Computed values

* CaAg2ZnF8 (C2/m), (010) surface, 3.4 Å film: HSE (remark: doubtful: it includes the strain energy of another functional's geometry) specific surface energy 0.30 J m-2
* tetragonal praseodymium oxytelluride(100) surface (I4/mmm, #139), film 4.0 angstroms in thickness: MACE-MPA-0 (machine-learned potential) specific surface energy 0.71 J m-2